Computed values

Calculations on N_O in the Ru(0001)/a-HfO2/Ru(0001) stack (1.4 Å from the electrode's outer plane at interface 1, at a site bonded to 3 Hf + 1 Ru, 10.5×10¹³ per cm²) with HSE06 (remark: one site in one model; the defect moves or rebonds away from this site; run without spin) yield a number of electrons transferred from the defect to the electrode (Bader) of -0.14 and a Bader charge on N of -1.34 e. Calculations on an O vacancy in a stack of orthorhombic Hf0.5Zr0.5O2 between W(001) electrodes (4.0 Å from the electrode's outer plane at interface 2, in the orthorhombic Hf0.5Zr0.5O2, at a site bonded to 1 Hf + 2 Zr, 7.5×10¹³ per cm²) with HSE06 (remark: one site in one model; unstable Bader basins) yield a number of electrons transferred from the defect to the electrode (Bader) of -0.01. Calculations on interstitial H in a stack of monoclinic ZrO2(010) between TiN(001) electrodes with 5.5 more O per nm² (2.0 Å from the electrode's outer plane at interface 1, 9.2×10¹³ per cm²) with r2SCAN (remark: one site in one model) yield a number of electrons transferred from the defect to the electrode (Bader) of 0.38, a H–O bond length, the shortest bond of the H atom of 0.970 angstrom and a Bader charge on H of 0.59 e. Calculations on an O vacancy in a stack of monoclinic HfO2(001) between TaC(001) electrodes (2.1 Å from the electrode's outer plane at interface 1, at a site bonded to 2 Hf + 1 Ta, 7.5×10¹³ per cm²) with r2SCAN (remark: one site in one model; includes another atom's leaving its site) yield a number of electrons transferred from the defect to the electrode (Bader) of 0.65 and a shortest cross-vacancy distance d_Hf–Ta of 3.16 angstrom. Calculations on Si on Hf's site in a stack of amorphous HfO2 and amorphous SiO2 between TiN(001) electrodes with 1.7 more O per nm² (3.4 Å from the electrode's outer plane at interface 1 (with the amorphous HfO2), in the amorphous HfO2, at a site bonded to 1 N + 6 O, 8.6×10¹³ per cm²) with HSE06 (remark: one site in one model) yield a number of electrons transferred from the defect to the electrode (Bader) of -0.04 and a Bader charge on Si of 3.28 e. With HSE06, we obtain for an O vacancy in a stack of orthorhombic Hf0.5Zr0.5O2 between TiN(111) electrodes with 5.6 more O per nm² (3.8 Å from the electrode's outer plane at interface 2, in the orthorhombic Hf0.5Zr0.5O2, at a site bonded to 1 Hf + 2 Zr, 6.3×10¹³ per cm²) (remark: one site in one model; includes a false magnetism of the electrode) a number of electrons transferred from the defect to the electrode (Bader) of -0.01 and a shortest cross-vacancy Zr-Zr distance of 3.41 angstrom. Calculations on the O site occupied by Cl in a stack of amorphous SiO2 between two Ru(0001) contacts with an extra 1.1 O per nm² (2.1 Å from the electrode's outer plane at interface 1, at a site bonded to 1 Ru + 1 Si, 10.5×10¹³ per cm²) with PBEsol (remark: one site in one model; the defect moves or rebonds away from this site) yield a number of electrons transferred from the defect to the electrode (Bader) of 0.17 and a Bader charge on Cl of -0.41 e. Calculations on Y on Hf's site in a stack of monoclinic HfO2(001) between Ti3AlC(001) electrodes (2.9 Å from the electrode's outer plane at interface 1, at a site bonded to 6 O, 7.5×10¹³ per cm²) with LAK (remark: one site in one model) yield a number of electrons transferred from the defect to the electrode (Bader) of -0.15 and a Bader charge on Y of 2.21 e. With LAK, we obtain for an O vacancy in an m-HfO2(001) stack contacted on both sides by TiN(111) electrodes (0.9 Å from the electrode's outer plane at interface 2, at a site bonded to 1 Hf + 3 Ti, 6.3×10¹³ per cm²) (remark: one site in one model) a number of electrons transferred from the defect to the electrode (Bader) of 0.78. With LAK, we obtain for Ti-substituted Al site in an a-Al2O3 layer stack contacted by TiN(001) electrodes (2.0 Å from the electrode's outer plane at interface 1, at a site bonded to 4 O, 8.6×10¹³ per cm²) (remark: one site in one model; the defect moves or rebonds away from this site) a number of electrons transferred from the defect to the electrode (Bader) of 0.02 and a Bader charge on Ti of 2.03 e. With HSE06, we obtain for the Y_Si substitution in the Mo(110)/amorphous SiO2/Mo(110) sandwich containing 1.8 extra O per nm² (3.9 Å from the electrode's outer plane at interface 1, in the amorphous SiO2, at a site bonded to 4 O, 8.9×10¹³ per cm²) (remark: one site in one model; the defect moves or rebonds away from this site) a number of electrons transferred from the defect to the electrode (Bader) of -0.43 and a Bader charge on Y of 2.29 e. With HSE06, we obtain for substitutional Al on the Hf site in the W(110)/m-HfO2(010)/W(110) metal–insulator–metal stack (3.0 Å from the electrode's outer plane at interface 1, at a site bonded to 5 O, 9.4×10¹³ per cm²) (remark: one site in one model) a number of electrons transferred from the defect to the electrode (Bader) of -0.51 and a Bader charge on Al of 2.57 e. Calculations on an oxygen vacancy in a TaN(001)/m-HfO2(001)/TaN(001) electrode stack (2.0 Å from the electrode's outer plane at interface 1, at a site bonded to 2 Hf + 1 Ta, 7.5×10¹³ per cm²) with HSE06 (remark: one site in one model; the defect moves or rebonds away from this site; unstable Bader basins) yield a number of electrons transferred from the defect to the electrode (Bader) of 1.27. With HSE06, we obtain for Si_Al in the Mo(110)/a-Al2O3/Mo(110) stack (3.1 Å from the electrode's outer plane at interface 1, in the amorphous Al2O3, at a site bonded to 4 O, 8.9×10¹³ per cm²) (remark: one site in one model) a number of electrons transferred from the defect to the electrode (Bader) of 0.37 and a Bader charge on Si of 3.30 e. Calculations on oxygen vacancy in TiN(001)/a-SiO2/TiN(001) stack with 1.7 extra O atoms per nm² (3.8 Å from the electrode's outer plane at interface 2, in the amorphous SiO2, at a site bonded to 2 Si, 8.6×10¹³ per cm²) with LAK (remark: one site in one model) yield a number of electrons transferred from the defect to the electrode (Bader) of 0.03. Calculations on the N-on-O substitution in a metal-insulator-metal stack (monoclinic HfO2(010), Mo(110) electrodes, 5.6 added O/nm²) (4.5 Å from the electrode's outer plane at interface 1, in the monoclinic HfO2, at a site bonded to 3 Hf, 9.4×10¹³ per cm²) with HSE06 (remark: one site in one model) yield a number of electrons transferred from the defect to the electrode (Bader) of -0.39, a N–Hf bond length, the shortest bond of the N atom of 2.03 angstrom and a Bader charge on N of -1.72 e. With PBEsol, we obtain for interstitial O in a stack of monoclinic HfO2(010) sandwiched between Pt(111) electrodes (1.9 Å from the electrode's outer plane at interface 2, 9.4×10¹³ per cm²) (remark: one site in one model) a number of electrons transferred from the defect to the electrode (Bader) of -0.82 and a Bader charge on O of -1.07 e. With PBEsol, we obtain for the O site occupied by Cl in a stack of amorphous Al2O3 between two W(110) contacts with an extra 6.2 O per nm² (1.8 Å from the electrode's outer plane at interface 1, at a site bonded to 1 Al + 3 W, 8.8×10¹³ per cm²) (remark: one site in one model; the defect moves or rebonds away from this site) a number of electrons transferred from the defect to the electrode (Bader) of 0.60 and a Bader charge on Cl of -0.69 e. Calculations on an O vacancy in a stack of amorphous Al2O3 between TaN(001) electrodes with 4.8 more O per nm² (3.7 Å from the electrode's outer plane at interface 2, in the amorphous Al2O3, at a site bonded to 3 Al, 8.0×10¹³ per cm²) with LAK (remark: one site in one model) yield a number of electrons transferred from the defect to the electrode (Bader) of 1.00.